Simulation summary

## amorphous InGaZnO4, Zn atom (bonded to 4 O; 3.88 Å from the defect) at an O vacancy (charge +2; the missing O was bonded to 3 In; nearest metals In at 2.1 Å, In at 2.2 Å, In at 2.2 Å, Zn at 3.0 Å and In at 3.2 Å)
r2SCAN results
remark: not checked against measurements; a learned potential made the glass; without the cell's charged background, about 0.2 eV higher per unit of positive charge; with the core hole its sign may differ
initial-state chemical shift of the Zn 1s binding energy from its mean in the defect-free film: 0.42 eV
initial-state zinc 1s core-electron binding energy minus that of the same atom without the defect: -0.07 eV